Computed values

[r2SCAN] Sc5AgSe4S4 (Imm2): energy of mixing from Sc5AgS8 and Sc5AgSe8 in the F-43m structure = 4.135 meV/atom